First-principles data

When an O atom (bonded to 3 Ga at 1.81 to 1.90 Å) in gallium zinc oxide (amorphous, 2 Ga per 1 Zn) (defect-free, melt-quenched sample 1) is calculated with r2SCAN with semicore states (remark: such values missed their lab check; a learned potential made the glass), the quadrupole coupling C_Q of ¹⁷O is 6.01 MHz.